At the DFT (r2SCAN) level, AuInTe$_2$ (P1) ((001) plane strained biaxially by -0.8%) shows a longest center-to-vertex distance in the In coordination polyhedron of 2.916 Å and a perpendicular strain ε$_⊥$ along the (001) normal of 0.617 %.
At the DFT (r2SCAN) level, Ti$_2$In (Cmcm) shows a longest center-to-vertex distance in the In coordination polyhedron of 3.134 Å.
At the HSE06+D3 level, indium monoselenide (InSe) (C2/m) ((100) plane strained biaxially by +1.5%) shows a longest center-to-vertex distance in the In coordination polyhedron of 2.786 Å.
According to hybrid DFT (HSE06), In4AlPAs4 (Imm2) (at 3 GPa) has a longest center-to-vertex distance in the In coordination polyhedron of 2.599 Å and a volume strain ε$_V$ of -4.202 %.
According to DFT (r2SCAN), In$_6$PSb$_5$ (C222) (at 2 GPa) has a longest center-to-vertex distance in the In coordination polyhedron of 2.811 Å and a volume strain ε$_V$ of -3.818 %.
According to hybrid DFT (HSE06), In$_3$AlP$_3$Sb (Pmm2) ((100) plane strained biaxially by +2%) has a longest center-to-vertex distance in the In coordination polyhedron of 2.811 Å and a perpendicular strain ε$_⊥$ along the (100) normal of -1.198 %.
At the hybrid DFT (HSE06) level, InGa$_3$AlAs$_2$Sb$_3$ (Cm) (at 3 GPa) shows a longest center-to-vertex distance in the In coordination polyhedron of 2.753 Å and a volume strain ε$_V$ of -4.596 %.
At the DFT (r2SCAN) level, Ba$_2$AuIn$_3$ (Cm) ((001) plane strained biaxially by -1.5%) shows a longest center-to-vertex distance in the In coordination polyhedron of 3.190 Å and a perpendicular strain ε$_⊥$ along the (001) normal of 1.337 %.
According to DFT (r2SCAN), Rb$_2$KInBr$_4$ (P2/m) ([001] axis strained uniaxially by +1%) has a longest center-to-vertex distance in the In coordination polyhedron of 3.354 Å and an average transverse strain of -0.372 %.
At the hybrid DFT (HSE06) level, monoclinic Al2GaInP2Sb2 (P2, No. 3) (+1.2% isotropic strain within the (001) plane) shows a longest center-to-vertex distance in the In coordination polyhedron of 2.751 Å and a perpendicular strain ε$_⊥$ along the (001) normal of -1.143 %.
According to DFT (r2SCAN), In$_4$Sn (C2/m) ((001) plane strained biaxially by -0.75%) has a longest center-to-vertex distance in the In coordination polyhedron of 3.747 Å and a perpendicular strain ε$_⊥$ along the (001) normal of 0.424 %.
At the hybrid DFT (HSE06) level, ScInW$_2$N$_6$ (Pm) ((100) plane strained biaxially by -1%) shows a longest center-to-vertex distance in the In coordination polyhedron of 2.465 Å and a perpendicular strain ε$_⊥$ along the (100) normal of 1.170 %.
At the DFT (r2SCAN) level, ordered InP$_{0.75}$Sb$_{0.25}$ (Amm2) ((100) plane strained biaxially by -0.75%) shows a longest center-to-vertex distance in the In coordination polyhedron of 2.747 Å and a perpendicular strain ε$_⊥$ along the (100) normal of 0.553 %.
According to DFT (r2SCAN), NaIn$_2$GaI$_4$ (P2/m) ([001] axis strained uniaxially by +0.75%) has a longest center-to-vertex distance in the In coordination polyhedron of 3.506 Å and an average transverse strain of -0.292 %.
At the DFT (r2SCAN) level, Au3In (Pmmn) (-0.75% biaxial strain in the (001) plane) shows a longest center-to-vertex distance in the In coordination polyhedron of 3.046 Å and a perpendicular strain ε$_⊥$ along the (001) normal of 0.959 %.
At the DFT (r2SCAN) level, SrIn2O4 (Pnma) (+1.2% uniaxial strain along [001]) shows a longest center-to-vertex distance in the In coordination polyhedron of 2.239 Å.
According to DFT (r2SCAN), In$_4$GaAsSb$_4$ (Imm2) has a longest center-to-vertex distance in the In coordination polyhedron of 2.820 Å.
According to DFT (r2SCAN), CdInGaSe$_2$Te$_2$ (C2) ([001] axis strained uniaxially by +2.4%) has a longest center-to-vertex distance in the In coordination polyhedron of 2.805 Å and an average transverse strain of -0.784 %.
At the DFT (r2SCAN) level, InB$_4$N$_5$ (Imm2) (at 4.5 GPa) shows a longest center-to-vertex distance in the In coordination polyhedron of 2.051 Å and a volume strain ε$_V$ of -1.427 %.
At the DFT (r2SCAN) level, brownmillerite-type Sr$_2$In$_2$O$_5$ ([001] axis strained uniaxially by +2%) shows a longest center-to-vertex distance in the In coordination polyhedron of 2.252 Å and an average transverse strain of -0.544 %.